NiPdSi2 (space group Pmc2_1, no. 26) by AM05 (remark: doubtful: it includes the strain energy of another functional's geometry) -> energy of formation -0.57 eV per atom
CrCoS2Br2, neutral Br on the S site (Br_S) (site 2 of 2) in a sheet, 36-atom supercell by DFT (PBE) -> density of states within about 0.4 eV of the Fermi level 0.364 states/eV per atom, spin polarisation near the Fermi level 7.84 %, net spin moment of the cell 18.29 μB, largest spin moment on one atom 3.021 μB
AlScO3 (11-20) surface (space group R3c, no. 161), film 7.6 angstroms in thickness by DFT (PBEsol) -> theoretical band gap 3.72 eV
NbHfO4 (001) surface (space group P2_1/c, no. 14), film 8.0 angstroms in thickness by DFT-LDA -> work function 3.90 eV
PtSnSSe3 (space group Pm, no. 6), freestanding sheet, 4-layer stack by HSE06 hybrid DFT -> theoretical band gap 0.65 eV
C, substitutional B dopant (B_C) in a sheet, biaxial ε_∥ = +3.2%, doping level 1 in 32 by DFT (PBEsol) -> substitution energy 0.84 eV
La5Ca (space group C2/m, no. 12) by DFT (PBE) -> energy of formation 0.03 eV per atom
ZnCa4O5 (110) surface (space group I4/m, no. 87), film 10.6 angstroms in thickness by DFT (PBE) -> theoretical smallest direct gap 2.234 eV
SiCO4 (space group P2, no. 3) by r²SCAN0 -> theoretical widest gap near the Fermi level 9.794 eV, theoretical gap between filled and empty levels 9.794 eV
SrPd2As2 (space group P4/nmm), (100) surface, 6.7 Å film by DFT (PBE) -> mean distance to the nearest neighbour 2.664 Å, distance between the film's outermost nuclei 4.889 Å, shortest distance between two atoms 2.473 Å
MoO3 (space group P4/nmm, no. 129) by DFT-LDA (remark: doubtful: it includes the strain energy of another functional's geometry) -> energy of formation -2.19 eV per atom [experiment: MoO3 (Pnma): formation enthalpy = -180 kcal/mol]
Pd (space group Fm-3m), (111) surface, 13.4 Å film by PW91 (remark: doubtful: it includes the strain energy of another functional's geometry) -> surface energy 1.31 J/m² [experiment: Pd (fcc, Fm-3m): mean surface energy = 2.1 J/m²]